At the GGA-PBEsol level, TaVTe4Se4 (P2) (remark: doubtful: it includes the strain energy of another functional's geometry) shows an E_form of -0.35 eV per atom. According to PBE+D3(BJ), a sheet of Sb4Se3Te3 (Pm) (2 layers) has an E_vac − E_VBM of 4.67 eV. At the LDA level, FeB-type hafnium monosilicide(100) (Pnma) (d_slab = 3.4 Å) (remark: doubtful: it includes the strain energy of another functional's geometry) shows a γ_surf of 2.83 J/m^2. At the GGA-PBE level, a (110) surface slab of PdNi (slab thickness ca. 8 Å, Miller indices {100} in the underlying cubic lattice, Au substitution at the outermost Ni positions) shows a WF of 5.12 eV. At the rev-vdW-DF2 level, a sheet of B2O3 (R-3c) (2 layers) shows a cleavage energy Ecl of 0.28 J/m^2. According to GGA-PBE, a S_C center (next to 3 Nb and 2 Ta) in hexagonal ordered Ta0.5Nb0.5C (P-6m2) (1 in every 16 substituted) has an average DOS within approximately ±0.4 eV of the Fermi level of 0.431 states/eV per atom. At the PET-OMat-S (machine-learned potential) level, monoclinic ordered ZrSn0.5Ge0.5SiN4 (Pm) shows a cell volume per atom of 14.1 A^3/atom. According to MACE-MPA-0 (machine-learned potential), monoclinic PdZrTe4 (C2/m) has a cell volume per atom of 29.7 A^3/atom.